DFT results

gas-phase dissociative ionization e⁻ + GeMe(NH2)3 → GeMe(NH2)2⁺ + NH2 + 2 e⁻ by ωB97M-V//ωB97X-D3(BJ) (remark: not checked against measurements) -> thermodynamic threshold energy at 0 K 9.60 eV
gas-phase dissociative electron attachment e⁻ + MoO2Cl(OEt) → MoOCl(OEt) + O⁻ by CCSD(T)//ωB97X-D3(BJ) (remark: not checked against measurements; some of this molecule's thresholds have a large triples correction) -> thermodynamic threshold energy at 0 K 5.04 eV
dissociative electron attachment to gas-phase Sn(NH2)3 forming NH2⁻ and Sn(NH2)2 by ωB97M-V//ωB97X-D3(BJ) (remark: not checked against measurements) -> thermodynamic threshold energy at 0 K 0.55 eV
the gas-phase dissociative ionization e⁻ + n-C3F7OCF=CF2 → CF2CFOCF2CF2⁺ (rearranged) + CF3 + 2 e⁻, parent molecule: perfluoro(propyl vinyl ether) by PBE0-D3(BJ)//ωB97X-D3(BJ) -> thermodynamic threshold energy at 0 K 11.75 eV
gas-phase dissociative electron attachment e⁻ + MeSO3H → CH3SO2⁻ + OH, parent molecule: methanesulfonic acid by CCSD(T)//ωB97X-D3(BJ) (remark: not checked against measurements) -> thermodynamic threshold energy at 0 K 1.31 eV
the gas-phase dissociative ionization e⁻ + RhBr(CO) → RhBr⁺ + CO + 2 e⁻ by ωB97M-V//ωB97X-D3(BJ) (remark: not checked against measurements) -> thermodynamic threshold energy at 0 K 10.41 eV
gas-phase reaction e + SbCl → Cl⁺ + Sb + 2e by r2SCAN-D4//ωB97X-D3(BJ) (remark: not checked against measurements) -> thermodynamic threshold energy at 0 K 16.25 eV
the gas-phase dissociative electron attachment e⁻ + YH(OMe)2 → Y(OMe)2 + H⁻ by B2GP-PLYP-D3(BJ)//ωB97X-D3(BJ) (remark: not checked against measurements) -> thermodynamic threshold energy at 0 K 2.29 eV